First-principles data

With PET-MAD-S 1.6 (machine-learned potential), we obtain for ZnSnSSe (R3̄m) a ΔHf of -0.49 eV per atom.
With r2SCAN, we obtain for KTlBa₂Br₆ (R3) a ΔHf of -2.17 eV per atom.
Calculations on Ba2SrCaTa2O9 (P-3m1) with OFR2 yield a ΔHf of -3.16 eV per atom.
With OFR2, we obtain for Hf₂Ti₂CN₃ (P3̄m1) a ΔHf of -1.59 eV per atom.
With r2SCAN+SOC, we obtain for TiCu₄Al₃ (I4/mmm) a ΔHf of -0.24 eV per atom.
Calculations on AgAlS₂ (R3̄m) with r2SCAN+D4 yield a ΔHf of -0.92 eV per atom.
With PBEsol, we obtain for ordered Cd₀.₅Mg₀.₅S₀.₂₅Te₀.₇₅ (Pmm2) a ΔHf of -0.68 eV per atom.
With PBEsol, we obtain for ordered Cd₀.₄Hg₀.₄Zn₀.₂Se (R3m) a ΔHf of -0.43 eV per atom.